When Al2O3: α-Al2O3 with 4 N added and 2 O removed, in charge state −2, structure 72e191 is calculated with our DFT code (PBEsol), the energy from the start is -2.48 eV.
We ran PBEsol on Pt3Zn [P2/m] and found that its magnetic moment is 0.0 μB/atom.
When Cu3Sb4Se8 [Pm] is calculated with PBE, the density is 5.64 g/cm³, the energy above competing phases is 24 meV/atom, the cohesive energy is 3.02 eV/atom and the states at Fermi level is 0.45 per eV per atom.
When a neutral O vacancy in KNi2MnO6 [R-3] is calculated with r2SCAN+U, the change of the net moment by a vacancy is 2 μB.
When RbYO2 [R-3m] is calculated with r2SCAN+rVV10, the magnetic moment is 0.0 μB/atom.
We ran PBE on the H–Si(O)–O–Si–CN dimer under +0.5% strain and found that its strain and crowding energy is 0.94 eV per dimer and its ionisation energy is 6.69 eV.
We ran VASP (PBE) on the NV defect (q = −1) in (+1, +1, +0.5)%-strained diamond with a single Si in a side position and found that its zero-field splitting D is 2954 MHz, its rhombic splitting E is 382 MHz and its contact coupling a of ¹³C at C1 is 98.9 MHz.
When Pb3O2Se [C2/m] is calculated with r²SCAN, the density is 7.34 g/cm³, the energy above competing phases is 64 meV/atom and the cohesive energy is 3.75 eV/atom.
We ran HSE06+D3 on TlPb2O2Br [P4/nmm] and found that its calculated least direct gap is 1.28 eV, its density is 8.95 g/cm³ and its energy above competing phases is 43 meV/atom.
When GeS [Pca21] is calculated with r2SCAN+D4, the magnetic moment is 0.0 μB/atom.
When ScHF [R-3m] is calculated with vdW-DF-cx, the magnetic moment is 0.0 μB/atom.
We ran HSE (32% exact exchange) with Kumagai-Oba charge correction on Sn in Al24Ga24N48 and found that its (+/−) depth is 0.251 eV, its correlation energy U is -0.148 eV and its optical ionisation energy is 1.70 eV.
We ran LDA on ZrAsP [Pnma] and found that its formation energy is -1.0 eV/atom.
When NbIO6 [P312] is calculated with r2SCAN+D4, the formation energy is -1.2 eV/atom.
When CuBTe2 [I-42d] is calculated with HSE06, the volume is 22 Å³/atom.
We ran the study of a defect (r2SCAN+rVV10, against HSE06's band edges) on P on S's site in Al2SeS2 [I41md] and found that its defect's formation energy in mid-gap, under the growth that favours it is 1.15 eV.